Calculations on the I_Te defect (site 1 of 4) in AuGaTe2 in P1 (site fraction 1/12) with r2SCAN+SOC (remark: doubtful: it includes the strain energy of another functional's geometry) yield an energy of substitution of 0.39 eV.

Calculations on the B_Si defect in BeSiSb2 in I-42d (site fraction 1/8) with rSCAN (remark: doubtful: it includes the strain energy of another functional's geometry) yield an energy of substitution of 1.13 eV.

Calculations on Br substituting for S (6-fold site) in Nb3S4 in P63/m (1 in 16) with MS-B86bl (remark: doubtful: it includes the strain energy of another functional's geometry) yield an energy of substitution of 1.98 eV.

With HSE06, we obtain for the Au_Mg defect in SrMg2In9 in P4/mmm (site fraction 1/8) an energy of substitution of 0.12 eV.

With r2SCAN, we obtain for Cu substituting for Rh in HfRhCoIn in I-4m2 (1 in 8) an energy of substitution of 1.46 eV.

With r2SCAN, we obtain for the Zn_In defect (8-fold site) in Y3In4 in R-3 (site fraction 1/16) an energy of substitution of 0.30 eV.

With HSE06, we obtain for Pb substituting for W (12-fold site) in W in Pm-3n (1 in 32) an energy of substitution of 3.45 eV.

Calculations on Ta substituting for W (site 1 of 3) in NbW3Se6Te2 in Pm (1 in 6) with PET-OMat-S (machine-learned potential) (remark: doubtful: it includes the strain energy of another functional's geometry) yield an energy of substitution of -0.99 eV.

With PBEsol, we obtain for the Pt_Ru defect in Ru2GaB in C2/c (site fraction 1/12) an energy of substitution of 0.22 eV.

With MACE-MPA-0 (machine-learned potential), we obtain for the Y_Sr defect in SrMg6Al2 in P4/mmm (site fraction 1/4) an energy of substitution of -0.14 eV.

With r2SCAN+D3(BJ)-ATM, we obtain for the Cd_Sn defect in dicalcium stannate in Pbam (site fraction 1/4) an energy of substitution of 5.32 eV.

With r2SCAN+rVV10, we obtain for the S_Cl defect in AgBi2Se3Cl in P21/m (site fraction 1/4) (remark: doubtful: it includes the strain energy of another functional's geometry) an energy of substitution of 1.98 eV.